First-principles data

CCSD(T)//PBE0-D3(BJ) predicts that the gas-phase reaction MgCp(NHMe) → MgCp + NHMe (remark: not checked against measurements) has a bond strength as the dissociation enthalpy at T = 298 K of 311.1 kJ/mol.
HSE06 on r²SCAN geometries gives an O atom (neighbours Ga at 1.88 Å (which has 4 O), Zn at 1.89 Å (3 O), Zn at 2.07 Å (5 O); 2.48 Å from the defect) with the most spin in its sphere at interstitial H (charge 0; as H on metal; nearest metals Zn at 1.7 Å, Zn at 1.8 Å, Ga at 3.1 Å, Zn at 3.4 Å and Ga at 3.6 Å) in a-InGaZnO4 (low density, 5.53 g/cc) (remark: a learned potential made the glass; the structure isn't a minimum in HSE06; this form is never the stable one in HSE06) a ¹⁷O a_iso of -33.0 MHz, a principal value of A(¹⁷O) with the smallest magnitude of 16.0 MHz, a ¹⁷O hyperfine principal value (intermediate in magnitude) of 18.0 MHz and a largest-magnitude principal value of the ¹⁷O hyperfine tensor of -133 MHz.
a collision-limit estimate on ωB97M(2)//PBE0-D3(BJ) gives the gas-phase reaction AsH2(CF3) → AsH2 + CF3 (remark: not checked against measurements) an upper limit of log10 k∞ (k∞ in s⁻¹) at 200 °C of -11.6, an upper limit of log10 k∞ (k∞ in s⁻¹) at 300 °C of -6.4 and an upper limit of log10 k∞ (k∞ in s⁻¹) at 400 °C of -2.8.
rev-vdW-DF2//r²SCAN+rVV10 predicts that (cyclopentadienyl)trimethoxohafnium adsorbed on OH-terminated amorphous Ta2O5 (4.7 OH nm⁻²) (1.27 nm² of surface per supercell) (remark: not checked against measurements; includes a rearrangement of the surface; one patch of a glass that a learned potential made; the slab has a lower form) has a non-dissociative adsorption energy (negative if bound) of -1.82 eV.
r2SCAN gives an O vacancy in amorphous In-Ga-Zn oxide (In:Ga:Zn = 2:3:1) (174-atom sample no. 4) (remark: a learned potential made the glass; not checked against measurements) a mean relative energy of all O-site configurations, each locally relaxed only, vs. the lowest-energy structure found, charge +2 of 1.74 eV and a standard deviation of the energy over all O sites at charge +2, each only locally relaxed of 0.66 eV.
r²SCAN on r²SCAN+rVV10 geometries gives the reaction Si-N + CH3OH → Si-OCH3 + H-N of one molecule with one Si-N bond in amorphous Si44N62H26 (a model of SiN:H at 20 at.% H concentration) (one representative bond of length 1.76 Å between the attacked Si (bound to 4 N) and the departing N (bound to 1 H and 2 Si, at 103° and 121° to the bond)) (remark: not checked against measurements; the glass is a bond-switching model; other bonds change too) an energy of the molecular precursor state relative to the gas-phase molecule plus the empty glass of 1.26 eV.
r2SCAN gives cleavage along the (111) plane of CdTe in F-43m (interlayer spacing 2.84 Å at the cut, Cd termination on one face and Te on the other) (remark: not checked against measurements) a peak tensile stress in unrelaxed cleavage of 8.02 GPa and an opening δ at σ_max of 0.64 angstrom.
HSE06-D3(BJ)//r²SCAN+rVV10 gives the reaction O-H* + Si3H8 → O-SiH(SiH3)2* + H2 on OH-terminated amorphous Al2O3 (7.2 OH nm⁻²) (1.11 nm² of surface per supercell) (remark: r2SCAN+rVV10 missed its lab check on barriers; a higher saddle may lie on the way; one patch of a glass that a learned potential made; other bonds change too; the slab has a lower form) an ETS relative to the separated reactants of -0.02 eV.